| crystal | space group | system | theory | remark | result |
|---|---|---|---|---|---|
| reaction Al(CH3)2(Cp)* → Al(CH3)2* + (Cp)* on Al/Cu-terminated θ-CuAl2(101) | - | - | harmonic transition-state theory on RPBE//rev-vdW-DF2 | - | log10(k1/s⁻¹), forward step, T = 200 °C 9.9; log10(k1/s⁻¹), forward step, T = 300 °C 10.5; log10(k1/s⁻¹), forward step, T = 400 °C 10.9; log10 kb (s⁻¹ per site, unit coverages) at 300 °C 8.1; log10 γ at 300 °C, γ = reaction probability per gas-surface collision -7.4 |
| indium gallium oxide (amorphous, 1 In per 5 Ga) | - | Ga atom (bonded to 4 O at 1.83 to 1.86 Å) (the highest in coupling of 3 such), defect-free, quenched sample 3 | LAK on r2SCAN geometries | such values missed their lab check; a learned potential made the glass | nuclear quadrupole coupling constant C_Q of ⁷¹Ga 13.8 MHz |
| gaseous AlCl2(NHMe) | - | name: dichloro(methylamido)aluminium | binary-encounter-Bethe (BEB) theory on Hartree-Fock orbitals with an ωB97M-V threshold | this method missed its lab check | peak electron-impact total ionization cross section (TICS) 13.6 Å² |
| germanium-I | - | complex of a substitutional Bi dopant and a substitutional N dopant, at the measured lattice, charge 0, atom: Ge with 1 N at 1.95 Å and 3 Ge at 2.44 to 2.54 Å, 2.0 Å from the defect | DFT-r2SCAN | - | ground-state partial charge on germanium from Bader analysis 0.48 e; defect-induced change in the Bader charge on germanium 0.48 e |
| an O vacancy with added N near the interface of amorphous SiO2 on amorphous InGaZnO4 (model 2) | - | 2.3 Å into the amorphous InGaZnO4 from interface 1 | TASK | one site in one model; a metastable level in HSE06; the glass itself may hold the carrier; the defect moves or rebonds away from this site; a nearby site is lower; a lower state of another sort isn't counted; includes a wider rearrangement of the stack; an unsure charge correction; the same calculation in HSE06 missed its lab check | (+5/+4) charge transition level above the VBM of amorphous InGaZnO4 1.54 eV |
| m-zirconia | - | Se atom occupying an O lattice site, on the O site with 3 Zr neighbours at a mean 2.09 Å, net spin 1 μB at charge +1 and 0 μB at charge 0 | DFT-r2SCAN | it has rearranged away from the named sites; one charge is never the lowest (negative U) | offset ΔQ of the potential energy curve minima for charge states +1 and 0 2.79 amu^½ Å; maximum atomic displacement between charge states +1 and 0 0.24 Å |
| (CH3)3CNH2 coadsorbed with acac on Rh(111) (acac preadsorbed at 1.9 nm⁻²) | - | 1.57 nm² cell, acac: acetylacetonate | optB88-vdW//rev-vdW-DF2 | the same calculation in rev-vdW-DF2 missed its lab check on clean surfaces; the clean surface's cell may differ in width | ΔE_ads relative to the clean surface (positive = weaker adsorption) 0.03 eV |
| tetragonal strontium titanate | - | Re atom occupying a Ti lattice site, charge +2, spin 1/2, about C1 symmetry | DD-PBE0 on HSE06 geometries | some of the distortion may be the host's own | spin population summed over all O atoms 0.30 electrons; spin population summed over all Re atoms 0.63 electrons; spin population summed over all Sr atoms 0.01 electrons; spin population summed over all Ti atoms 0.07 electrons |
| diffusion of Si through the fcc Ir lattice | - | - | RPBE | the same calculation in r2SCAN missed its lab check | total activation energy for diffusion 2.99 eV |
| amorphous In-Ga-Zn-O (In:Ga:Zn = 2:1:3) | - | O atom (bonded to 2 In, 1 Ga and 1 Zn at 1.88 to 2.38 Å), defect-free, quenched sample 7 | r2SCAN with semicore states | such values missed their lab check; a learned potential made the glass | nuclear quadrupole coupling constant C_Q of ¹⁷O 2.29 MHz |
| cubic purple plague (AuAl2) | Fm-3m, #225 | suspended 1.17 nm diameter [100]-oriented nanowire, 36 atoms per repeat, as Al24Au12 | DFT-r2SCAN | not checked against measurements; partly reconstructed from the ideal cut | energy per atom relative to the bulk crystal at 0 K 0.569 eV atom⁻¹; excess energy per unit nominal surface area at 0 K 1.48 J/m^2 |
| phenol adsorbed on bare Si(100), with buckled dimers (p(2×2)) | - | coverage 0.85 per nm², intact | r2SCAN+rVV10 | - | substrate deformation energy E_def,sub 1.63 eV; E(adsorbate in adsorbed geometry) − E(relaxed free adsorbate) 6.61 eV; adsorbate-slab interaction energy, excluding deformation energies -10.06 eV |
| bare Al(111) | - | ordered monolayer of the sulfonic acid C6H6O3S (R-SO3H → RSO3* + ½ H2, R = phenyl), 4.84 molecules per nm², 2 per cell | rev-vdW-DF2 | not checked against measurements | work function of the bare surface 4.24 eV |
| CH3CH2OH(a) → CH3CH2O(a) + H(a) on the Mo(110) surface with a preadsorbed chlorine density of 8.9 atoms/nm² | - | 1.12 nm² cell | r2SCAN+rVV10//rev-vdW-DF2 | not checked against measurements; the layer rearranges into a higher form than its reference, and a lower one may exist | reaction energy with each species adsorbed separately -0.86 eV |
| cubic boron nitride (BN) | F-43m, #216 | complex of a Be atom occupying a B lattice site and a Be atom occupying a B lattice site, charge -1, spin 1/2, about C2v symmetry, nucleus: N with 3 B at 1.53 to 1.55 Å and 1 Be at 1.68 Å, 2.6 Å from the atom with the most spin, mean of 2 alike | DFT-HSE06 | - | local p-channel spin population (PAW-sphere projection) 0.085 electrons |
| Si0.5Ge0.5(100) with Si–OH and Ge–H on every dimer, alternating sides along the dimer row | - | surface O atom (bonded to H and Si, and to Zn of the adsorbate; 0.1 Å below the adsorbate-free surface's top heavy atom) beside reacted ZnEt2 (split into C2H5Zn (on Ge and O) and C2H5 (on Si)), coverage 0.82 per nm² | r2SCAN on r2SCAN+rVV10 geometries | one random arrangement of the alloy; other products may be lower | initial-state Bader charge of O (no core hole) -1.44 e; O Bader charge (core-hole state, incl. hole charge) -0.90 e |
| Ga dangling bond (backed by three N) with the Ga replaced by Mg, near the interface of Si3N4 on the polar faces of Al0.25Ga0.75N | - | 0.6 Å into the Al0.25Ga0.75N from interface 1, the metal face, (0001), of Al0.25Ga0.75N against Si3N4 | DFT-HSE06 | one site in one model; a hybrid's energy for a metal is a doubtful reference; not checked against measurements | passivation reaction energy (negative if exothermic) exchanging atoms with hcp Mg and α-Ga (Fermi level at mid-gap of Al0.25Ga0.75N) -0.70 eV |
| gaseous IrOCl | - | name: chlorooxoiridium | G0W0@ωB97X-D3(BJ)//ωB97X-D3(BJ) | not checked against measurements | binding energy of occupied level 1, counted from the highest, with levels of like energy grouped 9.9 eV; binding energy of occupied level 2, counted from the highest, with levels of like energy grouped 10.7 eV; binding energy of occupied level 3, counted from the highest, with levels of like energy grouped 13.1 eV; binding energy of occupied level 4, counted from the highest, with levels of like energy grouped 13.7 eV; binding energy of occupied level 5, counted from the highest, with levels of like energy grouped 15.3 eV; binding energy of occupied level 6, counted from the highest, with levels of like energy grouped 16.8 eV |
| the second intermediate in the aqueous cleavage of the Si-O bond of SiF3-OSiH3 (a cluster model of SiO2) by F⁻ | - | 4 further explicit waters, etchant at 1 mol/L, associative path; at this point: adduct | B3LYP-D4/C-PCM | - | r(Si–O_leaving) 1.739 Å |
| zircon-type ZrSiO4 | - | complex of a La atom occupying a Zr lattice site and interstitial H, charge -1, spin 1/2, about C1 symmetry, nucleus: Si with 4 O at 1.59 to 1.68 Å, 3.94 Å from the atom with the most spin | DFT-HSE06 | this charge is never the stable one; the isotropic part lacks core polarization | weakest principal silicon-29 hyperfine coupling -5.54 MHz; median-magnitude eigenvalue of A(²⁹Si) -5.60 MHz; ²⁹Si principal hyperfine coupling constant of largest magnitude -7.00 MHz |
| polar orthorhombic (Pca21) HfO2 with Lu on 6.25% of the cation sites and compensating vacancies on 1.56% of the O sites | - | (111) film at -2% biaxial strain, one quasi-random Hf30Lu2O63 cell, uniform polarization reversal through the tetragonal structure | r2SCAN+rVV10 | - | average volume per cation in the transition-state structure 33.07 Å^3; computed band-gap energy (at the transition state) 4.32 eV |
| α-alumina | - | complex of a La atom occupying an Al lattice site and an O self-interstitial, charge 0, C1 symmetry, local vibrational mode: the highest of 2, mainly a stretch of O-O | PBEsol at r2SCAN's lattice | its lab check passed, but had no case like this | mode frequency (harmonic) 1047 cm^-1 |
| interstitial O near the interface of SiO2 on Si0.75Ge0.25(001) strained to Si | - | 3.7 Å into the amorphous SiO2 from interface 2, bonded to 1 O + 1 Si at charge 0, bonded to 2 Si at charge -2 | TASK | one site in one model; one charge is only metastable; its depth differs with its charge; the same calculation in HSE06 missed its lab check | ε(0/-1) − E_VBM, Si0.75Ge0.25 -0.91 eV |
| reactant complex of the gas-phase oxidative addition CuCp + CH3OH → CuH(CH3O)Cp | - | singlet | r2SCAN-D4//ωB97X-D3(BJ) | not checked against measurements | H − H(separated reactants) at 298 K -105.6 kJ/mol |